formula & case & method & remark & bulk-normalized out-of-plane polarization at the film's midplane [%] \\
\hline
MFM capacitor at V = 0 (film: Pca21 HfO2 (001), both electrodes: Mo (110)) & 8 cation planes thick, bcc Mo strained to fit the film, abrupt single-domain model, polarization counted from cubic fluorite, with 1/2 H added for each outermost cation at its top interface, polarized toward the top interface & r2SCAN+rVV10 & not checked against measurements & 104 \\
ferroelectric Pca2_1 Hf0.5Zr0.5O2(001) film sandwiched between O-terminated IrO2(100) electrodes under short-circuit conditions & 8 cation planes thick, ordered alloy, rutile IrO2 strained to fit the film, abrupt single-domain model, polarization counted from cubic fluorite, with 1 O added for each outermost cation at its top interface, polarized toward the top interface & r2SCAN+rVV10 & not checked against measurements; carriers spilled into the film in r2SCAN+rVV10, so barriers and fields reflect a pinned band edge, not the interface & 121 \\
(001)-oriented tetragonal P4mm BaTiO3 sandwiched between SrO-terminated SrRuO3(001) (bottom) and Au(001) (top), with the electrodes shorted & 17 cation planes thick, ending in TiO2, cubic perovskite SrRuO3 and fcc Au strained to fit the film, abrupt single-domain model, polarized away from the top interface & r2SCAN+rVV10 & not checked against measurements; a band edge is near the Fermi level in r2SCAN+rVV10, so carriers may spill into the film & 97 \\
MFM capacitor at V = 0 (film: Pca21 Hf0.5Zr0.5O2 (001), both electrodes: Mo (110)) & 8 cation planes thick, ordered alloy, bcc Mo strained to fit the film, abrupt single-domain model, polarization counted from cubic fluorite, with Hf in place of all the outermost cations at its top interface, polarized away from the top interface & r2SCAN+rVV10 & not checked against measurements & 101 \\
wurtzite-type Zn0.67Mg0.33O(0001) capacitor with Al-terminated RuAl(001) electrodes at zero bias & 8 cation planes thick, ordered alloy with zigzag chains of the rarer cation, CsCl-type RuAl strained to fit the film, abrupt single-domain model & r2SCAN+rVV10 & not checked against measurements; the electrode is strained by up to 5.9%; carriers spilled into the film in r2SCAN+rVV10, so barriers and fields reflect a pinned band edge, not the interface & 99 \\
a shorted capacitor of wurtzite Al0.67Sc0.33N (0001) between Ti-ended TiN(111) electrodes & 8 cation planes thick, ordered alloy with zigzag chains of the rarer cation, rock-salt TiN strained to fit the film, abrupt single-domain model, with Sc in place of all the outermost cations at its top interface, polarized away from the top interface & r2SCAN+rVV10 & not checked against measurements; the electrode is strained by up to 5.6%; carriers spilled into the film in r2SCAN+rVV10, so barriers and fields reflect a pinned band edge, not the interface & 112 \\
short-circuited Mo(110)/wurtzite Al0.67Sc0.33N(0001)/Mo(110) capacitor & 8 cation planes thick, ordered alloy with zigzag chains of the rarer cation, bcc Mo strained to fit the film, abrupt single-domain model, with 1/3 H added for each outermost cation at its top interface, polarized away from the top interface & r2SCAN+rVV10 & not checked against measurements & 102 \\
short-circuited MoN(0001)/Al0.86Sc0.14N(0001)/MoN(0001) capacitor with a wurtzite film and Mo-terminated electrodes & 8 cation planes thick, ordered alloy with zigzag chains of the rarer cation, NiAs-type MoN strained to fit the film, abrupt single-domain model & r2SCAN+rVV10 & not checked against measurements & 102 \\
(001)-oriented tetragonal P4mm PbTiO3 sandwiched between SrO-terminated SrRuO3(001) (bottom) and Ir(001) (top), with the electrodes shorted & 17 cation planes thick, ending in TiO2, cubic perovskite SrRuO3 and fcc Ir strained to fit the film, abrupt single-domain model, polarized away from the top interface & r2SCAN+rVV10 & not checked against measurements; carriers spilled into the film in r2SCAN+rVV10, so barriers and fields reflect a pinned band edge, not the interface & 86 \\
short-circuited Ir/o-Hf0.5Zr0.5O2/Ir heterostructure (polar Pca2_1 phase, all layers (111)-oriented) & 6 cation planes thick, ordered alloy, fcc Ir strained to fit the film, abrupt single-domain model, polarization counted from cubic fluorite, with 1/2 N added for each outermost cation at its top interface, polarized toward the top interface & r2SCAN+rVV10 & not checked against measurements & 111 \\
MFM capacitor at V = 0 (film: Pca21 Hf0.5Zr0.5O2 (001), both electrodes: W (110)) & 8 cation planes thick, ordered alloy, bcc W strained to fit the film, abrupt single-domain model, polarization counted from cubic fluorite, with Sc in place of all the outermost cations and 1/2 O removed for each outermost cation at its top interface, polarized away from the top interface & r2SCAN+rVV10 & not checked against measurements & 94 \\